## amorphous SiCN:H dielectric whose H atomic fraction is 21% (represented by Si<sub>46</sub>N<sub>32</sub>C<sub>26</sub>H<sub>28</sub>), reaction Si-C + H2 → Si-H + H-C of one molecule with one Si-C bond, in the activated complex, from one site chosen for its low-lying saddle point, scissile bond 2.09 Å, target Si with a first shell of 2 N and 2 C, leaving C with 1 H and 3 Si at 101°, 111° and 129° to the scissile bond
r²SCAN+rVV10 results
remark: the glass is a bond-switching model; other bonds change too
Bader charge of the attacked Si: 2.89 e
Bader charge of the leaving C: -1.71 e
Bader charge of the molecule's attacking H: -0.31 e
Bader charge of the transferred H: 0.04 e

## amorphous SiOCN with 11 at.% H (Si<sub>40</sub>O<sub>40</sub>N<sub>18</sub>C<sub>10</sub>H<sub>14</sub> model), reaction Si-O + HBr → Si-Br + H-O of one molecule with one Si-O bond, reactant complex at a single typical site: bond length 1.62 Å, Si under attack with 3 O and 1 N neighbors, departing O with 2 Si neighbors and a bond angle of 120°
r²SCAN+rVV10 results
remark: the glass is a bond-switching model
Bader charge of the attacked Si: 3.21 e
Bader charge of the leaving O: -1.64 e
Bader charge of the molecule's Br: -0.24 e
Bader charge of the transferred H: 0.24 e

## a-SiOₓ (x = 1.5, Si<sub>44</sub>O<sub>66</sub> model), reaction Si-O + HCl → Si-Cl + H-O of one molecule with one Si-O bond, in the activated complex for reaction at Si in 4-fold O coordination, cleaving a typical 1.63 Å bond to O that links 2 Si at an angle of 156°
r²SCAN+rVV10 results
remark: the glass is a bond-switching model
Bader charge of the attacked Si: 3.18 e
Bader charge of the leaving O: -1.52 e
Bader charge of the molecule's Cl: -0.72 e
Bader charge of the transferred H: 0.65 e

## Hf<sub>2</sub>Si<sub>2</sub>O<sub>5</sub>N<sub>2</sub> in the amorphous state, reaction Si-N + H2 → Si-H + H-N of one molecule with one Si-N bond, at one 1.78 Å bond picked for a low product, with the attacked Si bonded to 3 O and 1 N, and the leaving N to 3 Si at angles of 116° and 120° to the bond, at the transition state
r²SCAN+rVV10 results
remark: a learned potential made the glass
Bader charge of the attacked Si: 3.16 e
Bader charge of the leaving N: -2.14 e
Bader charge of the molecule's attacking H: -0.48 e
Bader charge of the transferred H: 0.35 e

## B-doped silica glass with B/Si = 4/15 (simulated as Si<sub>30</sub>B<sub>8</sub>O<sub>72</sub>), reaction Si-O + NH3 → Si-NH2 + H-O of one molecule with one Si-O bond, in the pre-reactive complex for attack at Si in 4-fold O coordination, at a typical 1.61 Å bond to a leaving O that links 2 Si at an angle of 153°
r²SCAN+rVV10 results
remark: the glass is a bond-switching model; other bonds change too
Bader charge of the attacked Si: 3.27 e
Bader charge of the leaving O: -1.63 e
Bader charge of the molecule's N: -1.32 e
Bader charge of the transferred H: 0.46 e

## a-Si:H (10% H, H<sub>12</sub>Si<sub>108</sub> cell), reaction Si-H + CH3OH → Si-OCH3 + H2 of one molecule with one Si-H bond, at one 1.49 Å bond picked for a low product, with the attacked Si bonded to 1 H and 3 Si, and the leaving H to 1 Si, in the product
r²SCAN+rVV10 results
remark: a learned potential made the glass
Bader charge of the attacked Si: 0.99 e
Bader charge of the molecule's O: -1.41 e

## amorphous Si<sub>40</sub>C<sub>44</sub>H<sub>60</sub> (SiC:H, [H] = 42 at.%), reaction Si-H + CH3OH → Si-OCH3 + H2 of one molecule with one Si-H bond, at one 1.49 Å bond picked as typical, with the attacked Si bonded to 1 H and 3 C, and the leaving H to 1 Si, in the product
r²SCAN+rVV10 results
remark: the glass is a bond-switching model
Bader charge of the attacked Si: 2.92 e
Bader charge of the molecule's O: -1.40 e

## OSG (SiCOH) with one methyl group per three Si atoms (modeled as Si<sub>30</sub>C<sub>10</sub>O<sub>55</sub>H<sub>30</sub>), reaction Si-O + HBr → Si-Br + H-O of one molecule with one Si-O bond, reaction product at one 1.62 Å bond chosen for a low-energy saddle point, where the attacked Si had 4 O neighbours and the leaving O had 2 Si, its other bond lying at 122° to this one
r²SCAN+rVV10 results
remark: the glass is a bond-switching model; the attacked bond doesn't fully break
Bader charge of the attacked Si: 3.13 e
Bader charge of the leaving O: -1.48 e
Bader charge of the molecule's Br: -0.67 e
Bader charge of the transferred H: 0.65 e

## amorphous SiO<sub>2</sub> with one OH group per six Si atoms (Si<sub>36</sub>O<sub>75</sub>H<sub>6</sub> model), reaction Si-O + HBr → Si-Br + H-O of one molecule with one Si-O bond, in the activated complex for reaction at Si in 4-fold O coordination, cleaving a typical 1.61 Å bond to O that links 2 Si at an angle of 170°
r²SCAN+rVV10 results
remark: the glass is a bond-switching model; the attacked bond doesn't fully break; a higher saddle may lie on the way
Bader charge of the attacked Si: 3.22 e
Bader charge of the leaving O: -1.54 e
Bader charge of the molecule's Br: -0.68 e
Bader charge of the transferred H: 0.69 e

## amorphous Si4O5N2, reaction Si-N + HBr → Si-Br + H-N of one molecule with one Si-N bond, at one 1.75 Å bond picked for a low transition state, with the attacked Si bonded to 2 O and 2 N, and the leaving N to 3 Si at angles of 115° and 129° to the bond, with the molecule beside it, before it reacts
r²SCAN+rVV10 results
remark: a learned potential made the glass
Bader charge of the attacked Si: 3.17 e
Bader charge of the leaving N: -2.30 e
Bader charge of the molecule's Br: -0.20 e
Bader charge of the transferred H: 0.22 e

## a-SiOₓ (x = 1.75, Si<sub>40</sub>O<sub>70</sub> model), reaction Si-Si + HCl → Si-Cl + H-Si of one molecule with one Si-Si bond, at one 2.35 Å bond picked for a low transition state, with the attacked Si bonded to 3 O and 1 Si, and the leaving Si to 3 O and 1 Si at angles of 102°, 103° and 132° to the bond, in the product
r²SCAN+rVV10 results
remark: the glass is a bond-switching model
Bader charge of the attacked Si: 3.18 e
Bader charge of the leaving Si: 3.12 e
Bader charge of the molecule's Cl: -0.74 e
Bader charge of the transferred H: -0.65 e

## standard-density a-SiO<sub>2</sub> network prepared by the bond-switch technique, reaction Si-O + HBr → Si-Br + H-O of one molecule with one Si-O bond, transition state of the reaction at one 1.62 Å bond chosen for a low-energy saddle point, where the Si under attack has 4 O neighbours and the leaving O has 2 Si, its other bond lying at 122° to this one
r²SCAN+rVV10 results
remark: the glass is a bond-switching model; the attacked bond doesn't fully break
Bader charge of the attacked Si: 3.21 e
Bader charge of the leaving O: -1.56 e
Bader charge of the molecule's Br: -0.59 e
Bader charge of the transferred H: 0.58 e

## porous methylated silica glass (SiCOH) containing two CH3 groups per three Si (modeled by Si<sub>27</sub>C<sub>18</sub>O<sub>45</sub>H<sub>54</sub>), reaction Si-CH3 + HBr → Si-Br + CH4 of one molecule with one Si-CH3 bond, one Si–C site (1.84 Å) chosen for a low transition state, Si attacked and bonded to 3 O and 1 C, C leaving and bonded to 3 H and 1 Si at 111°, 111° and 111° to the bond, in the bare network before the molecule arrives
r²SCAN+rVV10 results
remark: the glass is a bond-switching model
Bader charge of the attacked Si: 3.16 e
Bader charge of the leaving C: -0.73 e

## Si<sub>2</sub>N<sub>2</sub>O in the amorphous state, reaction Si-O + H2S → Si-SH + H-O of one molecule with one Si-O bond, in the product state for one 1.63 Å bond selected for its low-energy transition state, attacked Si coordinated to 3 O and 1 N, leaving O to 2 Si at 122° to that bond
r²SCAN+rVV10 results
remark: a learned potential made the glass; the attacked bond doesn't fully break
Bader charge of the attacked Si: 3.09 e
Bader charge of the leaving O: -1.52 e
Bader charge of the molecule's S: -0.64 e
Bader charge of the transferred H: 0.67 e

## TiSi<sub>2</sub>O<sub>6</sub> in the amorphous state, reaction Si-O + H2O → Si-OH + H-O of one molecule with one Si-O bond, one 1.66 Å Si–O bond chosen for a low transition state, attacked Si bonded to 4 O, leaving O bonded to 1 Si and 1 Ti at 142° to the bond, at the transition state
r²SCAN+rVV10 results
remark: a learned potential made the glass; other bonds change too
Bader charge of the attacked Si: 3.25 e
Bader charge of the leaving O: -1.07 e
Bader charge of the molecule's O: -1.46 e
Bader charge of the transferred H: 0.72 e

## amorphous SiBCN with 8% H (modelled as Si28B24N54C8H10), reaction Si-C + CH3OH → Si-OCH3 + H-C of one molecule with one Si-C bond, at one 1.82 Å bond picked for a low transition state, with the attacked Si bonded to 3 N and 1 C, and the leaving C to 1 B and 2 Si at angles of 106° and 133° to the bond, in the product
r²SCAN+rVV10 results
remark: the glass is a bond-switching model; other bonds change too; the attacked bond doesn't fully break
Bader charge of the attacked Si: 3.08 e
Bader charge of the leaving C: -2.02 e
Bader charge of the molecule's O: -1.35 e
Bader charge of the transferred H: 0.07 e

## HfSiO<sub>4</sub> in the amorphous state, reaction Si-O + HBr → Si-Br + H-O of one molecule with one Si-O bond, at one 1.63 Å bond picked as typical, with the attacked Si bonded to 4 O, and the leaving O to 1 Si and 1 Hf at an angle of 137° to the bond, before the molecule comes
r²SCAN+rVV10 results
remark: a learned potential made the glass
Bader charge of the attacked Si: 3.24 e
Bader charge of the leaving O: -1.51 e

## organosilicate glass (SiCOH) with CH2 as a quarter of its bridges (modelled as Si32C16O48H32), reaction Si-C + H2S → Si-SH + H-C of one molecule with one Si-C bond, at one 1.85 Å bond picked as typical, with the attacked Si bonded to 2 O and 2 C, and the leaving C to 2 H and 2 Si at angles of 110°, 110° and 111° to the bond, with the molecule beside it, before it reacts
r²SCAN+rVV10 results
remark: the glass is a bond-switching model
Bader charge of the attacked Si: 3.03 e
Bader charge of the leaving C: -1.45 e
Bader charge of the molecule's S: 0.04 e
Bader charge of the transferred H: -0.01 e

## fluorosilicate glass (SiOF) with 7 atomic percent fluorine (model composition Si<sub>36</sub>F<sub>8</sub>O<sub>68</sub>), reaction Si-O + H2S → Si-SH + H-O of one molecule with one Si-O bond, at one 1.62 Å bond picked for a low transition state, with the attacked Si bonded to 1 F and 3 O, and the leaving O to 2 Si at an angle of 122° to the bond, in the product
r²SCAN+rVV10 results
remark: the glass is a bond-switching model
Bader charge of the attacked Si: 3.13 e
Bader charge of the leaving O: -1.47 e
Bader charge of the molecule's S: -0.62 e
Bader charge of the transferred H: 0.67 e